First-principles data

Formula; Symmetry; System; expt.; Functional; Remark; Result
O₆Ta₂Zn; C2, monoclinic; (001) in-plane biaxial strain of +2.4%, no out-of-plane cell relaxation; unstrained O6Ta2Zn (Pbcn): band gap 4.36 eV; DFT-PBEsol; -; calculated E_g^dir 3.846 eV
BiNi₃Sn₂; Cmcm, orthorhombic; -; -; DFT-PBEsol; -; ΔH_f -0.2 eV atom⁻¹
GeHfIrMn; F4̄3m, cubic; at the lattice parameters of TiMnIrGe; -; LDA (VWN); -; magnetization M 0.0 μB/atom
Rb2CaMn2Te4; C2/m; -; -; DFT-PBEsol; -; volume 33 Å3/atom
FeMn₃Ni₃; R3m, rhombohedral; uniaxial strain ∥ [0001]: +0.8%; -; MEAM (force field); -; volume 12 Å3/atom
ordered Cs₂SeTe₀.₅S₁.₅; P1, triclinic; P1-ordered, unlike-pair fraction 75%; -; DFT-HSE06; doubtful: a label or description may not fit the structure that was computed; calculated band-gap energy 1.8 eV
AlBa₂Mg₄Sn₃; P4̄m2, tetragonal; -; -; PET-OMat-S (machine-learned potential); -; min. optical phonon freq. at Γ (imag. as negative) -45.14 cm-1
InAl3AsSb3; Amm2; -; -; r2SCAN+D3(BJ); -; electron effective mass m* 0.10 m0
ordered Ge₀.₅Si₀.₅O₂; I4₁md, tetragonal; ε_biax = +1.5% in the (001) plane; -; QSGW; -; calculated E_g^dir 6.996 eV
BiGaHf₂Ni₂; P4̄m2, tetragonal; -; -; PET-OMat-S+D3(BJ) (machine-learned potential); -; min. optical phonon freq. at Γ (imag. as negative) 74.70 cm-1
MgPbSn₂Te₄; Cmmm, orthorhombic; -; -; DFT-PBEsol; -; bulk elastic modulus 47 GPa
Co₂NbNi; P4/mmm, tetragonal; -; -; PBEsol+DMFT; -; "highest long-lived on-site d-electron moment in the paramagnetic (PM) phase 0.253 Bohr magnetons; maximum equal-time d-shell moment 1.728 Bohr magnetons; quasiparticle mass renormalisation 1.538"